rVV10 predicts that a neutral F interstitial in Cd2Sn3ZnO6 (Cm) (24-atom cell, from the pure elements) (remark: doubtful: it relaxed to a cell whose proportions differ from the given one's by over 8%) has a formation energy of -3.19 eV.
r2SCAN meta-GGA gives a neutral La vacancy (site 1 of 2) in La8Ge5As (I-4) (28-atom cell, from the pure elements) a formation energy of 2.76 eV.
MACE-MPA-0+D3(BJ) (machine-learned potential) gives the neutral selenium vacancy (V_Se) (site 5 of 6) in Ga₂In₂SSe₃ (P3m1) (48-atom cell, from the pure elements) (remark: doubtful) a formation energy of 2.98 eV.
OFR2 gives a neutral helium interstitial defect (Heᵢ) in Fe₆GaMn (P6̄m2) (24-atom cell, from the pure elements) (remark: doubtful: it includes the strain energy of another functional's geometry) a formation energy of 4.72 eV.